{"compound": "polar orthorhombic (Pca21) Hf0.5Zr0.5O2 with Al on 6.25% of the cation sites, compensating vacancies on 1.56% of the O sites and uncompensated vacancies on 1.56% of the O sites", "system": "stress-free, one quasi-random Hf15Zr15Al2O62 cell, uniform polarization reversal through the tetragonal structure", "method": "r2SCAN+rVV10", "remark": "the tetragonal structure is distorted", "mean travel of the anions relative to the cations [Å]": 0.503, "effective charge of an anion over its travel [e]": -2.11}
{"compound": "polar orthorhombic HfO2 (space group 29) with cation-site In at 6.25% and compensating O vacancies on 1.56% of the O sublattice", "system": "stress-free, one quasi-random Hf30In2O63 cell, uniform polarization reversal through the tetragonal structure", "method": "r2SCAN+rVV10", "mean travel of the anions relative to the cations [Å]": 0.542, "effective charge of an anion over its travel [e]": -1.95}
{"compound": "orthorhombic Pca2_1 ZrO2 with Al and Sc on 3.12% and 3.12% of the cation sites and compensating V_O on 1.56% of the O sites", "system": "stress-free, one quasi-random Zr30AlScO63 cell, uniform polarization reversal through the tetragonal structure", "method": "r2SCAN+rVV10", "mean travel of the anions relative to the cations [Å]": 0.503, "effective charge of an anion over its travel [e]": -1.98}
{"compound": "polar orthorhombic ZrO2 (space group 29) with cation-site Gd at 6.25% and compensating O vacancies on 1.56% of the O sublattice", "system": "(111) film at +2% biaxial strain, one quasi-random Zr30Gd2O63 cell, uniform polarization reversal with oxygen crossing the cation planes, through Pbcm", "method": "r2SCAN+rVV10", "mean travel of the anions relative to the cations [Å]": 0.800, "effective charge of an anion over its travel [e]": -2.00}
{"compound": "polar Pca2₁ HfO2 with cation-site Ta and anion-site N fractions of 3.12% and 1.56% respectively", "system": "stress-free, one quasi-random Hf31TaO63N cell, uniform polarization reversal with oxygen crossing the cation planes, through Pbcm", "method": "r2SCAN+rVV10", "mean travel of the anions relative to the cations [Å]": 0.686, "effective charge of an anion over its travel [e]": -2.04}
{"compound": "orthorhombic Pca2_1 ZrO2 with Gd and Sc on 6.25% and 6.25% of the cation sites and compensating V_O on 3.12% of the O sites", "system": "stress-free, one quasi-random Zr28Gd2Sc2O62 cell, uniform polarization reversal with the polar and spacer layers swapping roles", "method": "r2SCAN+rVV10", "remark": "a more distorted form of the stress-free polar phase is lower", "mean travel of the anions relative to the cations [Å]": 0.459, "effective charge of an anion over its travel [e]": -1.99}
{"compound": "ZrO2:(La,Nb) in the polar Pca2₁ phase, on 3.12% and 3.12% of cation sites respectively", "system": "stress-free, one quasi-random Zr30LaNbO64 cell, uniform polarization reversal with oxygen crossing the cation planes, through Pbcm", "method": "r2SCAN+rVV10", "mean travel of the anions relative to the cations [Å]": 0.705, "effective charge of an anion over its travel [e]": -2.02}
{"compound": "Lu-doped wurtzite AlN with Lu on 16.7% of cation sites", "system": "(0001) film at +1% biaxial strain, one quasi-random Al40Lu8N48 cell, uniform polarization reversal through the layered hexagonal structure", "method": "r2SCAN+rVV10", "mean travel of the anions relative to the cations [Å]": 1.096, "effective charge of an anion over its travel [e]": -3.02}
{"compound": "polar orthorhombic (Pca21) HfO2 with Ce on 6.25% of the cation sites, with the dopants filling adjacent cation planes in turn, normal to the polar phase's c axis", "system": "stress-free, Hf30Ce2O64 cell, uniform polarization reversal with the polar and spacer layers swapping roles", "method": "r2SCAN+rVV10", "mean travel of the anions relative to the cations [Å]": 0.558, "effective charge of an anion over its travel [e]": -1.94}
{"compound": "Lu-doped wurtzite GaN with Lu on 4.17% of cation sites", "system": "stress-free, one quasi-random Ga46Lu2N48 cell, uniform polarization reversal through the layered hexagonal structure", "method": "r2SCAN+rVV10", "mean travel of the anions relative to the cations [Å]": 1.273, "effective charge of an anion over its travel [e]": -2.97}
{"compound": "polar orthorhombic (Pca21) HfO2", "system": "(001) film at -2% biaxial strain, uniform polarization reversal with the polar and spacer layers swapping roles", "method": "r2SCAN+rVV10", "mean travel of the anions relative to the cations [Å]": 0.602, "effective charge of an anion over its travel [e]": -2.02}
{"compound": "polar orthorhombic (Pca21) Hf0.5Zr0.5O2 with Gd on 3.12% of the cation sites, Ga on 3.12% of the cation sites and compensating vacancies on 1.56% of the O sites", "system": "stress-free, one quasi-random Hf15Zr15GdGaO63 cell, uniform polarization reversal through the tetragonal structure", "method": "r2SCAN+rVV10", "mean travel of the anions relative to the cations [Å]": 0.514, "effective charge of an anion over its travel [e]": -1.97}
{"compound": "Sr-Zr co-doped wurtzite GaN with 8.33% Sr and 8.33% Zr on the cation sites", "system": "stress-free, one quasi-random Ga40Sr4Zr4N48 cell, uniform polarization reversal through the layered hexagonal structure", "method": "r2SCAN+rVV10", "mean travel of the anions relative to the cations [Å]": 1.254, "effective charge of an anion over its travel [e]": -3.00}
{"compound": "Sr-Ti co-doped wurtzite GaN with 12.5% Sr and 12.5% Ti on the cation sites", "system": "stress-free, one quasi-random Ga36Sr6Ti6N48 cell, uniform polarization reversal through the layered hexagonal structure", "method": "r2SCAN+rVV10", "mean travel of the anions relative to the cations [Å]": 1.258, "effective charge of an anion over its travel [e]": -3.03}
{"compound": "polar orthorhombic Hf0.5Zr0.5O2 (space group 29) with cation-site Al at 6.25% and compensating O vacancies on 1.56% of the O sublattice", "system": "(111) film at 0% biaxial strain, one quasi-random Hf15Zr15Al2O63 cell, uniform polarization reversal with oxygen crossing the cation planes, through Pbcm", "method": "r2SCAN+rVV10", "mean travel of the anions relative to the cations [Å]": 0.759, "effective charge of an anion over its travel [e]": -2.02}
{"compound": "polar orthorhombic (Pca21) HfO2 with Al on 6.25% of the cation sites and Ta on 6.25% of the cation sites", "system": "stress-free, one quasi-random Hf28Al2Ta2O64 cell, uniform polarization reversal with the polar and spacer layers swapping roles", "method": "r2SCAN+rVV10", "mean travel of the anions relative to the cations [Å]": 0.514, "effective charge of an anion over its travel [e]": -1.95}
{"compound": "cation-deficient wurtzite Zn0.67Mg0.33O with 2.08% of cation sites vacant to compensate Ti on 2.08% of cation sites", "system": "stress-free, one quasi-random Zn30Mg16TiO48 cell, uniform polarization reversal through the layered hexagonal structure", "method": "r2SCAN+rVV10", "mean travel of the anions relative to the cations [Å]": 1.153, "effective charge of an anion over its travel [e]": -2.02}
{"compound": "Ca-Ta co-doped wurtzite GaN with 25% Ca and 12.5% Ta on the cation sites", "system": "stress-free, one quasi-random Ga30Ca12Ta6N48 cell, uniform polarization reversal through the layered hexagonal structure", "method": "r2SCAN+rVV10", "mean travel of the anions relative to the cations [Å]": 1.268, "effective charge of an anion over its travel [e]": -3.04}
{"compound": "HfO2:(Ga,Ta) in the polar Pca2₁ phase, on 12.5% and 12.5% of cation sites respectively", "system": "stress-free, one quasi-random Hf24Ga4Ta4O64 cell, uniform polarization reversal with oxygen crossing the cation planes, through Pbcm", "method": "r2SCAN+rVV10", "mean travel of the anions relative to the cations [Å]": 0.789, "effective charge of an anion over its travel [e]": -2.03}
{"compound": "La-doped wurtzite Al0.67Sc0.33N with La on 8.33% of cation sites", "system": "(0001) film at +3% biaxial strain, one quasi-random Al28Sc16La4N48 cell, uniform polarization reversal through the layered hexagonal structure", "method": "r2SCAN+rVV10", "mean travel of the anions relative to the cations [Å]": 0.852, "effective charge of an anion over its travel [e]": -3.10}
{"compound": "polar orthorhombic HfO2 (space group 29) with cation-site Nd at 6.25% and compensating O vacancies on 1.56% of the O sublattice", "system": "stress-free, one quasi-random Hf30Nd2O63 cell, uniform polarization reversal with oxygen crossing the cation planes, through Pbcm", "method": "r2SCAN+rVV10", "mean travel of the anions relative to the cations [Å]": 0.696, "effective charge of an anion over its travel [e]": -2.04}
{"compound": "ZrO2 in the polar orthorhombic Pca2_1 structure with Mo replacing 6.25% of the cations and 3.12% of the cation sites left empty for charge compensation", "system": "stress-free, one quasi-random Zr29Mo2O64 cell, uniform polarization reversal through the tetragonal structure", "method": "r2SCAN+rVV10", "mean travel of the anions relative to the cations [Å]": 0.569, "effective charge of an anion over its travel [e]": -1.95}
{"compound": "orthorhombic Pca2_1 Hf0.5Zr0.5O2 with La and Ge on 6.25% and 3.12% of the cation sites and compensating V_O on 1.56% of the O sites", "system": "stress-free, one quasi-random Zr15Hf14La2GeO63 cell, uniform polarization reversal with the polar and spacer layers swapping roles", "method": "r2SCAN+rVV10", "remark": "includes an atom's hop to another site", "mean travel of the anions relative to the cations [Å]": 0.542, "effective charge of an anion over its travel [e]": -1.96}
{"compound": "polar orthorhombic (Pca21) ZrO2 with Lu on 3.12% of the cation sites and Ta on 3.12% of the cation sites", "system": "stress-free, one quasi-random Zr30LuTaO64 cell, uniform polarization reversal with the polar and spacer layers swapping roles", "method": "r2SCAN+rVV10", "mean travel of the anions relative to the cations [Å]": 0.575, "effective charge of an anion over its travel [e]": -1.97}